compound	symmetry	theory	θD from elastic constants [K]
LiScSe2	P-3m1	DFT-PBEsol	340.9
RuAl7	P-1	DFT-PBEsol	447.1
YCuSnS3	Ama2	DFT (r2SCAN)	263.8
HgZn2Te3	Imm2, #44	GAM	174.2